DFT results

[r2SCAN] Ga₂AlNP₂ (space group No. 119), (100)-oriented surface, film 7.3 angstroms in thickness: ionization energy = 5.35 eV
[r2SCAN] Sc2GeTe (space group P63/mmc), (11-20) surface, 4.0 Å film: ionization energy = 5.00 eV